Simulation summary

ordered In₀.₂₅Ga₀.₂₅Al₀.₅N (R3̄m), (0001)-plane biaxial strain: +2%
functional: DFT (PBEsol)
E(ε) − E(0): 12.88 meV atom⁻¹
mean in-plane normal stress in the tension-positive convention: 10.44 GPa

TiSiC₂ (R3m), (0001)-plane biaxial strain: +1%
functional: DFT (r2SCAN)
E(ε) − E(0): 3.016 meV atom⁻¹
mean in-plane normal stress in the tension-positive convention: 4.058 GPa

Al2SSe2 (Cc), +2% biaxial strain in the (010) plane, other dimensions held
functional: DFT (PBEsol)
E(ε) − E(0): 4.388 meV atom⁻¹
mean in-plane normal stress in the tension-positive convention: 1.421 GPa

SiGe (R-3m), -0.75% biaxial strain in the (0001) plane
functional: GFN1-xTB (tight binding)
E(ε) − E(0): 1.387 meV atom⁻¹
mean in-plane normal stress in the tension-positive convention: -1.292 GPa